We ran PBEsol on a (010)-oriented slab of Ca6Pd5Ag intermetallic (film thickness ~15 Å, {110}-oriented with respect to the parent cubic axes, Sr in place of the outermost Ca) and found that its average distance from each atom to its closest neighbor is 2.950 Å, its out-of-plane distance between the outermost atoms is 13.09 Å and its dNN between a substituted site and the rest of the film is 3.079 Å.